{"formula": "CaF2", "sg": "Fm-3m", "case": "O on F's site next to Y on Ca's site, charge +1, Cs symmetry", "xc": "RPBE at r2SCAN's lattice", "bond length r(O–Y) in the defect centre [Å]": 2.283}